compound, space group, system, functional, remark, result
Ni₆GeAs, P4/mmm, -, N12, -, average DOS within approximately ±0.2 eV of the Fermi level 0.579 states/eV per atom
TaCuAl, Imma, -, DFT-LDA, doubtful: it includes the strain energy of another functional's geometry, formation energy per atom -0.3 eV atom⁻¹
Zr₂Ta₂CoIrSi₄, C222, -, MACE-MPA-0 (machine-learned potential), -, Debye temperature derived from elastic moduli 314.5 K
ordered Mg₀.₅Zn₀.₅Se, R3m, at 1.5 GPa, HSE06 hybrid DFT, -, computed direct band gap 2.860 eV
Zr₃Ga, Pmmn, -, DFT-LDA, -, average DOS within approximately ±0.2 eV of the Fermi level 0.969 states/eV per atom
Rb₂PdH₆, Fm3̄m, -1.6% strain applied along the [110] axis, r2SCAN meta-GGA, -, total (electronic + ionic) dielectric constant 5
Sr₂Fe₃O₅, Cmmm, -, r2SCAN meta-GGA, -, theoretical density 5.109 g/cm^3; nearest-neighbor distance averaged over all atoms 2.100 Å; a 3.982 Å; unit cell dimension c 3.504 Å; average nearest-neighbor distance at the 4-coordinate Fe site 1.980 Å
MgHf₄InC₂, P6̄m2, -, DFT (PBEsol), -, bulk elastic modulus 118 GPa